Computed values

At the r2SCAN level, Ti4SnC3 (titanium tin carbide) [P63/mmc] shows an intrinsic resistivity at 300 K of 21 micro-ohm cm.

According to r2SCAN, a (112) slab of ScTaB4 (scandium tantalum boride) [Immm] has a vacuum work function of 4.2 eV.

At the HSE06 level, Pb2FeOsO6 (lead iron osmium oxide) [Imma] shows a density ρ of 9.20 g/cm^3 and an E_compound − E_competing phases of 119 meV/atom.

According to r2SCAN, Cs4NbInP4 (cesium niobium indium phosphide) [P21212] has a magnetization M of 0.0 μB/atom.

At the r2SCAN, quasi-harmonic to first order level, Ga3Si6P3N16 [P1] shows a c-axis CTE at room temperature (r2SCAN) of 1.7 ×10⁻⁶ K⁻¹.

At the G0W0 from r2SCAN level, Sb2O5 [C2/c] (start: r²SCAN) shows a lowest direct QP gap from one-shot GW starting from r2SCAN of 2.71 eV and a G₀W₀/r²SCAN gap difference Eg(direct) − Eg(fundamental) of 0.04 eV.

At the r2SCAN+rVV10 level, Ba2ZrF8 (barium zirconium fluoride) [Pnma] shows a density ρ of 5.44 g/cm^3, an E_compound − E_competing phases of -28 meV/atom and a cohesive energy per atom of 5.86 eV per atom.

According to r2SCAN, HfP2O7 [P21/c] has an E_form of -2.9 eV per atom.